We ran r2SCAN+rVV10 on monoclinic K3TmY2S6 [C2/m] and found that its mean Bader basin volume (K) is 20.5 Å³, its mean Bader basin volume (Tm) is 14.5 Å³, its mean Bader basin volume (Y) is 14.5 Å³ and its mean Bader basin volume (S) is 32.9 Å³.
We ran r²SCAN on triclinic Rb2Pb4O7 [P-1] and found that its mean Bader basin volume (Rb) is 25.3 Å³, its mean Bader basin volume (Pb) is 21.7 Å³ and its mean Bader basin volume (O) is 16.0 Å³.
When La3Ni9Si2 [Immm] is calculated with r²SCAN, the mean Bader basin volume (La) is 21.4 Å³, the mean Bader basin volume (Ni) is 14.5 Å³ and the mean Bader basin volume (Si) is 15.0 Å³.
When Ac2AsO2 [P-1] is calculated with r²SCAN, the mean Bader basin volume (Ac) is 24.1 Å³, the mean Bader basin volume (As) is 34.7 Å³ and the mean Bader basin volume (O) is 15.5 Å³.